Calculated properties

compound  symmetry  case  functional  remark  electron affinity [eV]
NiClI  R3m  sheet, 2 layers  r²SCAN+rVV10  doubtful  4.5
Bi$_2$Te$_2$S  No. 166  sheet, 3-layer  PBE+D3(BJ)  -  4.6
SnBiSbS$_4$  No. 160  sheet, 2-layer  LDA  doubtful  5.5
defect stannite ZnIn2Se4  I-42m  (101) surface, 10.2 Å film  HSE06@PBE  -  4.5
PbSnSSe  R3m  (11-20) surface, 8.5 Å film  HSE06  -  3.4
(11$\bar{2}$0) Al$_5$P$_2$As$_3$ surface  No. 160  6.0 Å thick  vdW-DF2  -  4.9
BiSbS$_3$  No. 8  sheet, layer count 1  PBE+D3(BJ)  doubtful  4.8
Bi$_2$S$_3$ (bismuth sulphide)  No. 166  sheet, layer count 1  r²SCAN+rVV10  -  5.2
(110) chalcopyrite magnesium silicon arsenide surface  No. 122  10.5 Å thick  revPBE+D3(BJ)  -  4.0
(001) germanium-III surface  -  H-passivated thin film, t = 3.6 Å  HSE06  doubtful: the cells may differ in a second way, such as a distortion that only some of them made, so their differences needn't come from the stated change  2.7
(11$\bar{2}$0) InGaP$_2$ surface  No. 156  4.0 Å thick  PBEsol  -  3.8
(100) SnHfO$_4$ surface  No. 65  10.2 Å thick  r²SCAN  -  5.9
(010) Mg$_5$ZnO$_6$ surface  No. 65  12.7 Å thick  LAK  -  1.6
SnGeSi4  Imm2  (010) surface, 12.0 Å film, hydrogen-capped  PBEsol  -  3.7
SnSO4  Pnma  sheet, 1 layer  rev-vdW-DF2  -  4.0
Ag2GaAlO4  P-3m1  (11-20) surface, 4.5 Å film  PBE  -  4.2